Simulation summary

Cd₃SnSe₄(100) surface (I4̄2m), 9.4-Å-thick slab by HISS (remark: doubtful: it includes the strain energy of another functional's geometry) => surface energy σ 0.64 J/m²
CdSnZnO₃(010) surface (P2₁/m), 4.4-Å-thick slab by r2SCAN meta-GGA => E_vac − E_CBM 4.03 eV
InGa₃Al₂As₆ (Pm) by HSE06 hybrid DFT => calculated largest spacing between adjacent energy levels near the Fermi level 1.317 eV, calculated electronic gap between occupied and empty levels 1.317 eV
Y4InS3 (I4/mmm) by WC (remark: doubtful: it includes the strain energy of another functional's geometry) => ΔH_f -1.68 eV per atom
BaSrCdAs₂(100) surface (Cmc2₁), 9.0-Å-thick slab by HSE06 hybrid DFT => calculated band-gap energy 1.09 eV
ScZrTiAl (P4/nmm) by DFT (PBEsol) (remark: without LO-TO splitting) => maximum zone-center phonon frequency (no LO-TO splitting) 284 cm^-1
TaTi₂O₆(112̄0) surface (P3̄1m), 9.9-Å-thick slab by DFT (PBEsol) => surface energy σ 1.08 J/m²
Hf₃ZrO (R3̄m), Sn_Zr, 1 in every 7 substituted by BEEF-vdW => mean density of states in a window of roughly ±0.4 eV centred on E_F 0.779 states/eV per atom
BaZnSn(112̄0) surface (P6₃/mmc), 7.0-Å-thick slab by DFT (PBEsol) => mean density of states in a window of roughly ±0.2 eV centred on E_F 0.663 states/eV per atom
KAuSeS (I4/m) by HSE06 hybrid DFT => ρ 5.316 g/cm³, average nearest-neighbor distance ⟨d_NN⟩ 2.660 Å, lattice parameter along the a axis 10.98 Å, c-axis length 7.189 Å, average distance from Se to its 2 nearest neighbors 2.478 Å, average distance from S to its 2 nearest neighbors 2.355 Å
RuIr₃(110) surface (P4/mmm), 7.6-Å-thick slab by HISS => calculated band-gap energy 0.00 eV
BaSrIr₄CuSb₃ (I2₁2₁2₁) by r2SCAN meta-GGA => cell volume per atom 21.4 Å3/atom